Computed values

formula & space group & case & theory & remark & result & lab value \\
\hline
Sc$_{2}$S$_{3}$ & Immm, No. 71 & using the Sc$_{2}$Se$_{3}$ cell parameters & MS2 & - & calculated E$_{gap}$ 1.89 eV & unstrained Sc2S3 (Fddd): band gap 2.8 eV \\
YRuSi & P$\bar{6}$m2, No. 187 & - & DFT (r2SCAN) & - & ΔE$_{f}$ -0.70 eV/atom & - \\
MgCdZn4O6 & Pmm2 & - & DFT (PBEsol) & doubtful & mean high-frequency relative permittivity 5.526; orientation-averaged phonon thermal conductivity at 300 K 13.73 W m-1 K-1; mean phonon thermal conductivity κ$_{ph}$ at 300 K, excluding phonon-isotope scattering 14.60 W m-1 K-1; long-wavelength refractive index n$_{∞}$ averaged over polarisation directions 2.351 & - \\
TiRu$_{2}$AgAl$_{2}$ & Cmmm, No. 65 & - & DFT (PBEsol) & - & volume per atom 14.2 Å³/atom & - \\
BaBr$_{3}$ & P$\bar{1}$, No. 2 & - & DFT (r2SCAN) & without LO-TO splitting & highest Γ-point phonon frequency 215 cm-1 & - \\
CsGeSbI6 & P312 & - & vdW-DF2 & doubtful: it relaxed to a cell whose proportions differ from the given one's by over 8% & ΔE$_{f}$ -1.10 eV/atom & - \\
ScIrPdIn & I-4m2 & - & optB88-vdW & - & volume per atom 17.2 Å³/atom & - \\
HfTa$_{3}$C$_{4}$ & Pm$\bar{3}$m, No. 221 & - & rSCAN & - & ΔE$_{f}$ -0.87 eV/atom & - \\
Ti$_{2}$ZrS$_{5}$Se & P3m1, No. 156 & - & rVV10 & - & DOS within ~0.2 eV of E$_{F}$ 0.171 states/eV per atom & - \\
VRu$_{2}$Zn & P4/mmm, No. 123 & - & DFT (LDA) & - & calculated E$_{gap}$ 0.00 eV & - \\
PtN$_{2}$ & Pa$\bar{3}$, No. 205 & uniaxial strain ε = +0.75% along [001] & MACE-MPA-0 (machine-learned potential) & - & ΔE vs. the undeformed cell 0.725 meV per atom; axial stress under uniaxial loading (tensile positive) 3.149 GPa & - \\
LaAgMgAl$_{4}$ & P4/mmm, No. 123 & using the LaAgMgIn$_{4}$ cell parameters & DFT (r2SCAN) & - & DOS within ~0.2 eV of E$_{F}$ 0.471 states/eV per atom & - \\
Mg2Si & Fm-3m & -1% biaxial strain in the (111) plane & DFT (r2SCAN) & - & ΔE vs. the undeformed cell 1.925 meV per atom; average in-plane stress (tensile positive) -1.488 GPa & - \\
Na2K & P63/mmc & - & DFT (PBEsol) & without LO-TO splitting & highest Γ-point phonon frequency 146 cm-1 & - \\
rhombohedral graphite (C) & R-3m & at 1 GPa & rev-vdW-DF2 & - & lowest optical phonon frequency at Γ (imaginary shown as negative) 852.3 cm-1 & - \\
NaAlAsH & P6$_{3}$mc, No. 186 & P = 3 GPa & PBEsol+D3(BJ)-ATM & - & volume per atom 16.4 Å³/atom & - \\